Simulation summary

At the rev-vdW-DF2 level, ScGe2SbS5 [No. 156] (under biaxial strain of +1% in the (0001) plane) shows an E(ε) − E(0) of 1.469 meV atom⁻¹ and an average in-plane stress (tensile positive) of 1.179 GPa.
At the PBEsol level, BeCd4Se2Te3 [No. 8] (+2% [001] uniaxial strain, lateral dimensions fixed) shows an E(ε) − E(0) of 2.057 meV atom⁻¹ and a tension-positive uniaxial stress of 1.268 GPa.
At the PET-MAD-S 1.6 (machine-learned potential) level, NbNO [No. 109] (under biaxial strain of -1.5% in the (001) plane) shows an E(ε) − E(0) of 6.951 meV atom⁻¹ and an average in-plane stress (tensile positive) of -5.390 GPa.
At the Stillinger-Weber (force field) level, Cd4SSe2Te [No. 8] (-1% uniaxial deformation along [010]) shows an E(ε) − E(0) of 0.627 meV atom⁻¹ and a tension-positive uniaxial stress of -0.705 GPa.